First-principles data

orthorhombic GaAlN₂ (Pna2₁) by rev-vdW-DF2 => net moment 0.00 μB per atom
monoclinic Hf₃SnO₈ (P2), (111̄)-oriented surface by r²SCAN => surface energy 1.53 J/m²
tetragonal MgNi₂Ge₂ (I4/mmm) by r²SCAN => energy of formation -0.23 eV per atom
monoclinic Ti₄C₃ (C2/m) by r²SCAN => energy of formation -0.83 eV per atom
tetragonal GaAlP₂ (P4̄m2) by r²SCAN => bulk modulus 89 GPa
monoclinic HgIn₄Te₃ (C2/m), (001)-oriented surface by r²SCAN+rVV10 => work function 4.19 eV
orthorhombic AgGaTeS (I2₁2₁2₁) by r²SCAN => volume 25.7 Å³ per atom
orthorhombic K₂PdP₂ (Cmcm) by ensemble Monte Carlo (on r²SCAN's valleys corrected by HSE06) => electron mobility along the field by Monte Carlo 8 cm²/(V s), mean energy of electrons at 100 kV/cm 0.041 eV, mean velocity of electrons over their first 50 nm at 100 kV/cm 0.08 10⁷ cm/s, drift velocity of electrons at 100 kV/cm 0.08 10⁷ cm/s
CaAg2Si2 (I4/mmm) by r²SCAN => net moment 0.00 μB per atom
tetragonal W₂B (I4/mcm), (103)-oriented surface by r²SCAN => surface energy 3.45 J/m²
monoclinic NaCaTiTaO₆ (Pc) by r²SCANh => net moment 0.00 μB per atom
monoclinic Hg₄In₅Te (C2/m) by r²SCAN => density 8.99 g/cm³, energy above competing phases 36 meV/atom, cohesive energy 1.69 eV/atom, states at Fermi level 0.38 per eV per atom
orthorhombic Zr₆MoZn₅ (Cmmm) by r²SCAN => shear modulus 45 GPa, Young's modulus 120 GPa
hexagonal SrZnOSe (P6₃mc) by r²SCAN's bands fitted to HSE06's (with spin-orbit coupling) => band gap of the bands used, in HSE06 with spin-orbit coupling 3.14 eV
half-Heusler HfNiSn (F-43m) by Boltzmann equation in r²SCAN => share of the lattice thermal conductivity that is tunnelling between modes at 300 K by the Boltzmann equation in r2SCAN 0.41 %, ratio of the best direction's lattice thermal conductivity to the worst's at 300 K by the Boltzmann equation in r2SCAN 1.00, lattice thermal conductivity in its worst direction at 300 K by the Boltzmann equation in r2SCAN 19.07 W/(m K), mean width of the phonons, as a share of their frequency, at 300 K by the Boltzmann equation in r2SCAN 0.53 %, mean lattice thermal conductivity in r2SCAN at 300 K 19.07 W/(m K) [observed: thermal conductivity = 6.7 W/(m K) (half-Heusler, 298 K)]
CaCu3Mn2Ru2O12 (Pn-3), (100) surface by r²SCAN => surface energy 1.38 J/m²